Calculated properties

| Compound | Symmetry | Functional | Highest AO figure of merit for longitudinal acoustic waves [10⁻¹⁵ s³/kg] | max. Brillouin FOM (n⁷p²/ρv) [10⁻⁹ m² s/kg] | dn_avg/dP [10⁻³ per GPa] | Largest stress-optical coefficient [per TPa] |
|---|---|---|---|---|---|---|
| orthorhombic CaIn2O4 | Pnma | r2SCAN | 1.46 | 28.8 | -2.24 | 2.94 |
| MgCd2Te3 | Cc | r²SCAN+rVV10 | 8.80 | 25.0 | -2.54 | 46.18 |
| monoclinic CuAlTeSe | Cc | r²SCAN+rVV10 | 10.13 | 177 | -1.44 | 36.61 |
| CaZrV2O8 | I-4m2 | r²SCAN+rVV10 | 1.82 | 172 | 1.89 | 14.95 |